First-principles data

Calculations on TaBr₂ adsorbed on the Al-terminated Al₃Ta(110) surface with rev-vdW-DF2 yield a d_min(Ta_ads-Ta_surf) of 2.69 Å, a d_min(Ta–Al), adsorbate Ta to surface Al of 2.84 Å and a d_Ta–Br of the adsorbed species of 2.51 Å.